DFT results

r2SCAN meta-GGA predicts that beta-Cu4Ti (r2SCAN-relaxed structure, b < a < c) has a Fermi velocity averaged over the Fermi surface of 3.61 ×10⁵ m/s.
r2SCAN meta-GGA predicts that beta′-RuNb (structure optimized with r2SCAN) (remark: the lattice has imaginary phonons at 295 K in one or more functionals) has a Fermi velocity averaged over the Fermi surface of 5.68 ×10⁵ m/s.